| compound | symmetry | case | functional | remark | result |
|---|---|---|---|---|---|
| Rh | Fm$\bar{3}$m, No. 225 | CTB on (111), under 3% tensile strain along the plane's normal, counting the work against that constant stress | LDA on r2SCAN geometries | not checked against measurements | fault energy per unit area 105 mJ/m² |
| Sc2Pd | Fd-3m | r2SCAN structure | LAK + Boltzmann transport with a constant mean free path | the same calculation in r2SCAN missed its lab check; it has a gap, or nearly one, in some functional, so may be no metal | 295 K Hall concentration (unsigned, from the mean Hall coefficient) 53.8 ×10²² cm⁻³; Hall mobility μ$_H$ at 295 K per nanometer of mean free path 0.0283 cm²/Vs |
| aqueous [Sc(HO2)(H2O)5]²⁺ | - | pentagonal bipyramidal, singlet, ligand bound by 1 O and 1 OH, protonated at coordinated O; ligand, in any protonation state: peroxide | B3LYP-D4/C-PCM with 12 explicit outer waters | - | mean Sc–O_ligand bond distance 2.020 Å; mean bond length from Sc to the ligand's OH 2.196 Å; d$_{avg}$(Sc–OH₂) 2.206 Å; number of H-bonds donated by the solute to the outer waters 11; number of solute–outer water hydrogen bonds with the solute as acceptor 5 |
| gas-phase reaction WF6 + Si(OCH3)(OSiH3)3 → W(OSi(OSiH3)3)F5 + CH3F | - | second reactant: a molecular model of a methoxy group; surface modeled: silica | ωB97M-V//ωB97X-D3(BJ) | - | κ$_{Eckart}$ (highest TS, 100 °C) 1.2; κ$_{Eckart}$ (highest TS, 200 °C) 1.1; κ$_{Eckart}$ (highest TS, 300 °C) 1.1; κ$_{Eckart}$ (highest TS, 400 °C) 1.1 |
| Si(100)-(2×1) with two H per dimer, one on each dimer atom | - | reaction Si-H* + Ru(cymene)(chd) → Si-Ru(chd)(cymene·H)* (Ru(cymene)(chd) = (1,3-cyclohexadiene)(p-cymene)ruthenium), 1.18 nm² cell | optB88-vdW//r2SCAN+rVV10 | r2SCAN+rVV10 missed its lab check on barriers; a higher saddle may lie on the way; a lower path may exist; crowded by its periodic images | activation barrier relative to the adsorbed state 1.19 eV |
| a parallel bilayer of WS2 in AbA BcB stacking | - | at +4% biaxial strain, sites lettered from the bottom, anions in capitals | r2SCAN+rVV10 | not checked against measurements | interlayer spacing d (between the facing atomic planes) 3.083 Å; dipole potential step (upper vacuum relative to lower vacuum) -65.4 mV; interlayer shear frequency ω$_S$ in the rigid-layer model 17.3 1/cm; out-of-plane rigid-layer mode frequency 29.6 1/cm; valence band splitting at the K point (top two bands) 72 meV; V$_{top}$ − V$_{bottom}$ (mean electrostatic potential at each layer's atoms) -65.5 mV |
| bare cobalt(0001) | - | reaction CoCp2 → C10H9Co* + H* (by C-H scission; CoCp2 = bis(cyclopentadienyl)cobalt) at a full inhibitor layer of acetylacetone (enol) (bound by Hacac → C5H7O2* + ½ H2; 2.7 per nm²), 1.47 nm² cell | rev-vdW-DF2//r2SCAN+rVV10 | not checked against measurements; its electronic state is in doubt; the inhibitors move aside, over an unknown barrier | energy of the adsorbed products relative to the separated reactants 0.37 eV |
| Cl substituting for Si at the coincidence interface of tetragonal MoSi2(110) with β-Si3N4(0001) | - | substituting for Si 3.3 Å from the interface plane, one solute atom per 0.53 nm², matched at 3:1 surface cells, rotated by 29.9°, Si3N4 strained by 3.1% and 2.8% | r²SCAN | not checked against measurements; an idealized interface, with no sites tried inside the Si3N4 | impurity segregation energy with respect to a substitutional lattice site in bulk MoSi$_2$ (negative if bound) -1.81 eV |
| TaF$_2$(NH$_2$)(g) dissociating to TaF$_2$(g) and NH$_2$(g) | - | - | ωB97M-V//ωB97X-D3(BJ) | not checked against measurements; a ground state's spin is unsure | D_0 4.64 eV |
| Na$_2$Li$_5$Sn$_4$ | R$\bar{3}$m, No. 166 | r2SCAN structure | LAK + Boltzmann transport with a constant mean free path | not checked against measurements | Δρ$_⊥$/ρ$_0$ (orbital, averaged over three axes, Bλ = 100 T·nm) 2.7 %; Δρ$_⊥$/ρ$_0$ (orbital, averaged over three axes, Bλ = 1000 T·nm) 120 %; relative resistivity change from orbital motion in a longitudinal magnetic field, averaged over three axes at Bℓ = 100 T nm 0.98 %; relative resistivity change from orbital motion in a longitudinal magnetic field, averaged over three axes at Bℓ = 1000 T nm 33 % |
| hcp Re | P63/mmc | r2SCAN structure | HSE06 + Boltzmann transport with a constant mean free path | not checked against measurements; the lattice has imaginary phonons at 295 K in one or more functionals | Δρ$_⊥$/ρ$_0$ (orbital, averaged over three axes, Bλ = 100 T·nm) 1.2 %; Δρ$_⊥$/ρ$_0$ (orbital, averaged over three axes, Bλ = 1000 T·nm) 28 %; relative resistivity change from orbital motion in a longitudinal magnetic field, averaged over three axes at Bℓ = 100 T nm 0.58 %; relative resistivity change from orbital motion in a longitudinal magnetic field, averaged over three axes at Bℓ = 1000 T nm 12 % |
| wurtzite AlN with Mg on 16.7% of the cation sites and Ta on 8.33% of the cation sites | - | (0001) film at -1% biaxial strain, one quasi-random Al36Mg8Ta4N48 cell, lowest unconstrained path found for polarization reversal in 48 formula units | r2SCAN+rVV10 | not checked against measurements | energy barrier to polarisation reversal, ΔE$_b$ 85.8 meV per formula unit |
| amorphous InGaZnO$_4$ (a-InGaZnO$_4$) | - | In atom (bonded to 6 O; 2.81 Å from the defect) at interstitial H (charge -1; as H on metal; nearest metals Ga at 1.6 Å, In at 2.5 Å, In at 2.8 Å, In at 3.1 Å and Ga at 3.2 Å) | r²SCAN | such values missed their lab check, which had only other elements; a learned potential made the glass; usually not the lowest form at this charge | QCC C_Q for In-115 171 MHz; η (EFG) 0.24 |
| reaction Ti(CH3CH(CH2)CH3)(CH3)Cl2* + H* → Ti(CH3)Cl2* + CH3CH(CH3)CH3* on Al-terminated γ-TiAl(110) | - | - | rev-vdW-DF2 | this method missed its lab check; a much lower path may exist | E$_a$ relative to separately adsorbed reactants 1.37 eV |
| RuAl$_6$ | Cmcm, No. 63 | r2SCAN structure, axes b < a < c | LAK | - | ballistic conductance per unit area across the (111) plane 0.312 ×10¹⁵ S/m² |
| α-cristobalite SiO$_2$(101) slab bearing 4.9 single silanols (≡Si-OH) per square nanometer of surface | - | band of the rock of CH3 bonded to C (mixed with the C-C stretch of CH3 bonded to C; the 3rd highest in wavenumber of 4 such; 6 modes per cell) at the reacting site after the step O-H* + Mo(NtBu)2(NMe2)2 → O-Mo(NtBu)2(NMe2)* + HNMe2, 1.6 nm² cell | r2SCAN+rVV10 | the product may have lower forms | contrib. of named motion to band 73 % |
| SiCl$_3$N(CH$_3$)$_2$ adsorbed on Ru/Si-terminated CsCl-type RuSi(110) | - | - | rev-vdW-DF2 | - | closest Cl(ads)–Ru(surf) contact 2.80 Å; intra-adsorbate C–N bond length 1.46 Å; intra-adsorbate N–Si bond length 1.69 Å; longest Si-Cl bond length in the adsorbate 2.07 Å |
| beta-Ga2O3 | C2/m | vacancy of O next to a vacancy of O, charge 0, on the O site with 3 Ga at 1.84 to 1.94 Å | r²SCAN | such values missed their lab check, which had only other elements | Ga 2p core-electron binding energy shift ΔCEBE referenced to defect-free bulk (initial-state model, mean of 4 atoms at a distance of 2.2 Å from the defect centre) 0.14 eV; Ga 2p core-electron binding energy shift ΔCEBE referenced to defect-free bulk (initial-state model, mean of 2 atoms at a distance of 2.5 Å from the defect centre) 0.38 eV |
| H interstitial near the amorphous Al$_2$O$_3$/bixbyite In$_2$O$_3$(001) interface | - | 7.3 Å into the bixbyite In2O3 from interface 1, bonded to 1 O at charge +1, bonded to 2 In at charge -1 | HSE | one site in one model; one charge is only metastable; its depth differs with its charge; this method missed its lab check | thermodynamic transition level ε(+1/-1) relative to the valence band maximum of amorphous Al$_2$O$_3$ 3.93 eV; trap depth below the conduction band of amorphous Al$_2$O$_3$, +1/-1 transition 1.51 eV |
| AlCl₃ on the clean (112̄0) surface of 4H-polytype SiC | - | molecular adsorption, coverage 0.93 nm⁻² | HSE06-D3//r2SCAN+rVV10 | the same calculation in r2SCAN+rVV10 missed its lab check; counts from the monomer, though the vapour can be largely dimers | adsorption energy E$_{ads}$ (negative = exothermic) -3.96 eV |
| gas-phase dissociation AlCl(OtBu)⁺ (rearranged) → AlCl + OtBu⁺ (rearranged) | - | - | ωB97M-V//ωB97X-D3(BJ) | not checked against measurements; unsure, as CCSD(T) disagrees | reaction energy for dissociation at 0 K 1.69 eV |
| adsorbed-state dissociation Al(CH$_3$CH(CH$_2$)CH$_3$)(CH$_2$CHCH$_2$)* → Al(CH$_2$CHCH$_2$)* + CH$_3$CH(CH$_2$)CH$_3$* on RhAl(110) terminated by both Al and Rh | - | - | harmonic transition-state theory on optB88-vdW//rev-vdW-DF2 | the same calculation in rev-vdW-DF2 missed its lab check on barriers | log10 of the rate constant of the forward reaction in s⁻¹ at 200 °C 4.4; log10 of the rate constant of the forward reaction in s⁻¹ at 300 °C 5.9; log10 of the rate constant of the forward reaction in s⁻¹ at 400 °C 6.9; log10 of the reverse rate constant in s⁻¹ at 300 °C, per site at unit coverages 9.5 |
| amorphous In-Ga oxide (In:Ga = 1:1) | - | Ga atom (bonded to 4 O; to 5 O without the defect; 2.51 Å from the defect) at an O vacancy (charge 0; the missing O was bonded to 3 Ga; nearest metals Ga at 1.5 Å, Ga at 1.7 Å, Ga at 2.5 Å, In at 3.0 Å and Ga at 3.3 Å) | r²SCAN | such values missed their lab check; a learned potential made the glass | nuclear quadrupole coupling constant C_Q of ⁷¹Ga 27.3 MHz; η (EFG) 0.53 |
| substitutional Rh on the Ta site in amorphous Ru$_{37}$Ta$_{37}$N$_{26}$ | - | mean over sites | RPBE on r2SCAN geometries | not checked against measurements; a learned potential made the glass; only 2 sites gave a value | substitutional formation energy referenced to bulk Rh and bulk Ta 1.58 eV |
| (110) surface of tungsten, initially bare, with 1.2 oxygen atoms added per square nanometer | - | recoil ejection of O from the surface, kick along the outward normal to the O atom, which has 3 O-W bonds to the surface and is outermost, 0.85 nm² cell at 0 K | r2SCAN+rVV10 on r2SCAN geometries | the same calculation in r2SCAN missed its lab check on differences between elements' cohesive energies | neutral O removal energy at frozen geometry 7.44 eV |
| HfSiO$_4$ | I4$_1$/amd, No. 141 | Mo$_{Hf}$ | DD-RSH-CAM | less sure for a partly filled d or f shell | (+/2+) double donor level above the valence band 2.21 eV; (+/2+) double donor level below the conduction band 6.65 eV; (0/+) donor level above the valence band 3.59 eV; (0/+) donor level below the conduction band 5.28 eV; (-/0) acceptor level above the valence band 5.04 eV; (-/0) acceptor level below the conduction band 3.82 eV |
| hydroxylated monoclinic HfO2(-111), with 2.3 terminal OH and 2.3 bridging OH per nm² | - | MoO2Cl2 adsorbed, 1.31 nm² cell | transition-state theory on rev-vdW-DF2//r2SCAN+rVV10 | not checked against measurements | activation energy for molecular desorption from the Arrhenius equation at 250 °C 1.78 eV; base-10 logarithm of the rate constant for desorption of the intact molecule in s⁻¹ at 150 °C -2.8; base-10 logarithm of the rate constant for desorption of the intact molecule in s⁻¹ at 250 °C 1.3; base-10 logarithm of the rate constant for desorption of the intact molecule in s⁻¹ at 350 °C 4.0; base-10 logarithm of the rate constant for desorption of the intact molecule in s⁻¹ at 450 °C 6.0 |
| Pca2₁ HfO$_2$ with 3.12% Ba on cation sites, compensated by vacancies on 1.56% of O sites | - | (001) film at -3% biaxial strain, one quasi-random Hf31BaO63 cell | HSE06 on r2SCAN+rVV10 geometries | not checked against measurements | computed VBM–CBM gap (counting any defect levels) 5.69 eV |
| initially unpassivated AlN(10$\bar{1}$0) with fluorine adsorbed to an areal density of 2.2 atoms/nm² | - | reaction F(g) → F(surface), 0.93 nm² cell | r2SCAN+rVV10 | not checked against measurements | mean reaction energy between zero coverage and this coverage -4.94 eV |
| reaction Ni(tmeda)Cl* → NiCl* + tmeda* on Si-terminated NiSi2(111) | - | tmeda: tetramethylethylenediamine | rev-vdW-DF2 | this method puts whole depositions too far uphill | reaction energy at infinite separation of the adsorbed species -0.16 eV |
| zinc-blende AlAs | F-43m | interstitial Si | r2SCAN with HSE06 band edges | a lower state may be missing; a charge may not be stable; the guest may have taken a host atom's site | highest stable charge state 4 e |
| reactant-complex minimum on the gas-phase potential energy surface for the protolysis WCl$_5$ + CH$_3$CH(CH$_3$)OH → W(CH$_3$CH(CH$_3$)O)Cl$_4$ + HCl | - | doublet | ωB97X-D3(BJ) | - | interatomic distance R(W-Cl) for the bond cleaved during the reaction 2.33 Å; Mayer bond order of the reaction's scissile W–Cl bond 1.01; interatomic distance R(H-O) for the bond cleaved during the reaction 0.97 Å; Mayer bond order of the reaction's scissile H–O bond 0.91; W-O bond distance (bond that forms during the reaction) 2.17 Å; W–O Mayer BO (bond made in the reaction) 0.41 |